DFT results

We ran HSE06 on Cu2PtAl3 (Cmmm) and found that its lowest zone-centre optic mode frequency (negative when imaginary) is 81.29 cm-1.
When InAl2PAs2 (Immm) (on the lattice of GaAl2PAs2) is calculated with PET-OMat-S (machine-learned potential), the lowest zone-centre optic mode frequency (negative when imaginary) is 83.23 cm-1.
We ran PET-OMat-S (machine-learned potential) on Y₃Sc₂GaN₆ (yttrium scandium gallium nitride) (P3m1, No. 156) and found that its lowest zone-centre optic mode frequency (negative when imaginary) is 51.96 cm-1.
When intermetallic Ni₂RhAl (P4/mmm, No. 123) (keeping the Pt₂RhAl lattice) is calculated with HSE06, the lowest zone-centre optic mode frequency (negative when imaginary) is 134.8 cm-1.